DFT results

Within HSE06 hybrid DFT, GaHf2P (Cmcm) is found to have a volume of 18.3 A^3/atom.